4H-CSi in P63mc, gallium incorporated on the carbon sublattice, 4H polytype, hexagonal (h) C site, charge -1, no free-carrier scattering, 1e20 defects/cm³, averaged over directions | HSE06 (partly with r2SCAN force constants) + T-matrix and Boltzmann transport (remark: the same calculation in r2SCAN missed its lab check on dopants that give free carriers) | lattice thermal conductivity κL at 300 K in the mass-only approximation for defect scattering 218 W m-1 K-1